TiSi2C3 [P3m1] by TM -> hole effective mass mh* harmonically averaged over directions 0.767 m_e